First-principles data

Q: What does rev-vdW-DF2//r²SCAN+rVV10 give for the reaction C2H5S* → C2H4 + S* + H* at a full inhibitor layer of diethyl sulfide (bound by Et2S → C2H5S* + C2H5*; 2.2 per nm²) on clean TiN (100) facet (cell footprint 1.78 nm²) (remark: r2SCAN+rVV10 missed its lab check on layers' densities and losses)?
A: The activation energy is 1.89 eV, the reaction energy ΔE, products in the adsorbed state is 1.50 eV, the ΔE_rxn (separated products) is 1.86 eV and the gaseous product desorption energy is 0.36 eV.

Q: What does rev-vdW-DF2//r²SCAN+rVV10 give for HfCl4 adsorbed on a full inhibitor layer of (tert-butyl)(dimethylamino)dimethylsilane (bound by SiMe2(tBu)(NMe2) + H* → SiC6H15* + C2H7N; 2.1 per nm²) on amorphous SiO2 with 4.1×10¹⁴ OH/cm² (cell footprint 1.45 nm²) (remark: not checked against measurements; one patch of a glass that a learned potential made; the slab has a lower form)?
A: The adsorption energy of the intact molecule, negative when bound is -0.52 eV.

Q: What does r²SCAN+rVV10 give for ZrCl4 adsorbed on a full inhibitor layer of butanethiol (bound by BuSH + OH* → C4H9S* + H2O; 3.3 per nm²), less one molecule per cell, on amorphous HfO2 with 6.7×10¹⁴ OH/cm² (cell footprint 1.19 nm²) (remark: one patch of a glass that a learned potential made)?
A: The shortest distance from the molecule's Cl to the surface's Hf is 2.79 Å, the shortest distance from the molecule's Zr to the surface's O is 2.04 Å, the elevation of the precursor's Zr above the highest non-hydrogen atom of the undisturbed layer is -0.1 Å and the net QTAIM (Bader) charge of the adsorbed species is -0.11 e.

Q: What does transition-state theory on rev-vdW-DF2//r²SCAN+rVV10 give for the reaction Co(CO)3(NO) → Co(CO)2(NO)* + CO* at a full inhibitor layer of (dimethylamino)trimethylsilane (bound by SiMe3(NMe2) → SiC5H14N* + ½ H2; 1.9 per nm²) on bare (0001) face of ruthenium (1.57 nm² supercell, gas pressure 10 Pa) (remark: not checked against measurements; from a constrained structure, not a true saddle; the inhibitors move aside, over an unknown barrier; the top may be a constrained point on the way into the layer; with estimated vibrations)?
A: The log10 of net reaction events per site per second at 150 °C, disregarding competing reactions is -5.9, the log10 of net reaction events per site per second at 250 °C, disregarding competing reactions is -5.2 and the log10 of net reaction events per site per second at 350 °C, disregarding competing reactions is -4.7.

Task: estimate the optB88-vdW//r²SCAN+rVV10 result for the reaction Y(MeCp)3 → C18H20Y* + H* (by C-H scission; Y(MeCp)3 = tris(methylcyclopentadienyl)yttrium) on bare W(110) (1.13 nm² cell) (remark: not checked against measurements).
Answer: annealed-surface reaction energy, separated reactants to adsorbed products -4.31 eV